First-principles data

RPBE predicts that interstitial chlorine (Cl_i) diffusion in nickel [Fm-3m] (FM) (remark: not checked against measurements) has a 3D migration energy barrier Em without zero-point correction of 0.46 eV and a 3D migration energy barrier Em with zero-point correction of 0.45 eV.
RPBE on rescaled r²SCAN geometries predicts that H migration by the interstitial mechanism in IrSi [Pnma] (remark: not checked against measurements) has a 3D migration energy barrier Em without zero-point correction of 0.40 eV and a 3D diffusion barrier with r2SCAN zero-point correction of 0.44 eV.
RPBE on rescaled r²SCAN geometries gives Ar migration by the interstitial mechanism in Cu [Fm-3m] (at rest Ar takes a site of Cu and pushes that atom out) (remark: not checked against measurements; the small cell strains the interstitial, raising its energy; the small cell strains the saddle, raising its energy; reaching this path from the most stable site may cost more) a 3D migration energy barrier Em without zero-point correction of 0.53 eV and a 3D diffusion barrier with r2SCAN zero-point correction of 0.53 eV.
r²SCAN+rVV10 on rescaled r²SCAN geometries gives interstitial hydrogen (H_i) diffusion in dititanium nitride [P42/mnm] (remark: not checked against measurements) a 3D migration energy barrier Em without zero-point correction of 0.92 eV and a 3D diffusion barrier with r2SCAN zero-point correction of 0.94 eV.
r²SCAN+rVV10 on rescaled r²SCAN geometries predicts that interstitial oxygen (O_i) diffusion in silver [Fm-3m] (remark: the same calculation in r2SCAN missed its lab check on diffusivities) has a 3D migration energy barrier Em without zero-point correction of 0.54 eV and a 3D diffusion barrier with r2SCAN zero-point correction of 0.53 eV.
PBEsol on rescaled r²SCAN geometries predicts that interstitial hydrogen (H_i) diffusion in vanadium disilicide [P6222] (remark: not checked against measurements) has a 3D migration energy barrier Em without zero-point correction of 0.55 eV and a 3D diffusion barrier with r2SCAN zero-point correction of 0.54 eV.
r²SCAN on rescaled RPBE geometries gives interstitial hydrogen (H_i) diffusion in cobalt [Fm-3m] (FM) (remark: the same calculation in RPBE missed its lab check on activation energies; this functional tends to overestimate metals' moments) a 3D migration energy barrier Em without zero-point correction of 0.57 eV and a 3D diffusion barrier with RPBE zero-point correction of 0.61 eV.
r²SCAN+rVV10 on rescaled r²SCAN geometries predicts that H migration by the interstitial mechanism in PtAl2 [Fm-3m] (remark: not checked against measurements; the saddle has a very soft mode, so its vibrations are rough) has a 3D diffusion barrier with r2SCAN zero-point correction of 0.21 eV.